[r²SCAN] Pd3NbMg2 (No. 123), (101) slab, 5.6 Å film: avg. NN distance rNN = 2.644 angstrom, film thickness (nucleus to nucleus) = 4.920 angstrom, closest atom–atom distance = 2.581 angstrom
[r²SCAN] Ta2Hf2SSe7 (No. 156), neutral missing hafnium atom (v_Hf) (site 1 of 2), 36-atom cell: N(E) within ~0.4 eV of EF = 0.437 states/eV per atom
[HSE06] GaCaLiF6 (No. 149), (11-20) slab, 7.6 Å film: theoretical bandgap energy = 7.5 eV
[BLYP] Ir2RuY4 (No. 166): N(E) within ~0.2 eV of EF = 0.481 states/eV per atom